optB88-vdW//rev-vdW-DF2 run on adsorbed CCHCHCCCH2CH2CO on Ru(0001) (remark: the same calculation in rev-vdW-DF2 missed its lab check) finished: E_f [CH4(g)/H2O(g)/H2(g) reference] = 7.10 eV